Calculated properties

| compound | symmetry | theory | result |
|---|---|---|---|
| copper(I) dicyanamide | Cmcm | r2SCAN+rVV10 | Bader volume averaged over Cu sites 16.1 Å3; Bader volume averaged over C sites 6.1 Å3; Bader volume averaged over N sites 16.0 Å3 |
| Mn<sub>2</sub>RhGe | F-43m | DFT (r2SCAN) | Bader volume averaged over Mn sites 11.4 Å3; Bader volume averaged over Rh sites 17.6 Å3; Bader volume averaged over Ge sites 15.5 Å3 |